Computed values

At the r2SCAN + one-dimensional multiphonon theory with HSE06 coupling level, a complex of Si on the C site and O in an interstitial position in 4H-SiC (k configuration on the C sublattice, M(q = +3) = 1 μ_B, M(q = +2) = 0 μ_B) (remark: one charge is never the lowest (negative U); one charge would lose its carrier to a band; the repulsion is overstated; such values missed their lab check badly, and real capture can be far faster) shows a hole trapping cross-section at room temperature, direct multiphonon mechanism, trap charge +2 before capture of 1.5e-23 cm².